DFT results

Calculations on MgAu5Ge [P4/mmm] with r2SCAN yield a Vzz(Mg) of 0.18 ×10²¹ V/m², an EFG asymmetry (Mg) of 0.00, a modulus of the magnesium nuclear quadrupole coupling e²Qq/h of 0.842 MHz, a highest NQR transition frequency for Mg of 0.253 MHz, a Vzz(Ge) of 3.27 ×10²¹ V/m² and an EFG asymmetry (Ge) of 0.00.
Calculations on Ca₂ScPd₄Ga₃ intermetallic [P4̄m2] with r2SCAN yield a reflectance at 450 nm of 48 %, a reflectance at 550 nm of 60 %, a reflectance at 633 nm of 61 % and a reflectance at 650 nm of 61 %.
With HSE06, we obtain for Na₆PdP₂ (sodium palladium phosphide) [R3̄m] a calculated minimum vertical gap between the valence and conduction bands of 0.95 eV and a calculated electronic band gap Eg with SOC included of 0.79 eV.
Calculations on Rb2Hg7 [P-3m1] with r2SCAN yield a G-modulus of 5.4 GPa, a Young's modulus (Y) of 14.6 GPa, a Poisson ratio (ν) of 0.36, a calculated density of 9.26 g/cm^3, a bulk modulus B of 16.9 GPa and an elastic anisotropy index Aᵁ of 0.97.
Calculations on Ca2LaRuO6 [Pc] with r2SCAN shifted to the HSE06 gap yield a photon energy at which the direct absorption coefficient reaches 1 μm⁻¹ of 2.90 eV, a calculated absorption edge offset above Eg of 0.05 eV, a photon energy at which the direct absorption coefficient reaches 10 μm⁻¹ of 3.10 eV, an α_dir(589 nm) of 0.00 per μm and a maximum theoretical PV efficiency for a 0.5-micrometer-thick absorber (direct absorption only) of 5.5 %.
With r2SCAN, we obtain for ZrCuSi [P4/nmm] a L* value of 74, a CIELAB a* (+ red, − green) of -2, a b* coordinate in CIELAB colour space of 0.00 and a CIELAB chroma of 2.
Calculations on Sr₄CrRuO₈ (strontium chromium ruthenium oxide) [Cmmm] with r2SCAN+U yield a volume of 13.4 Å3/atom.
Calculations on RbTl₄I₅ (rubidium thallium iodide) [Immm] with r2SCAN+rVV10 yield a splitting of the top two valence bands of 0.15 eV.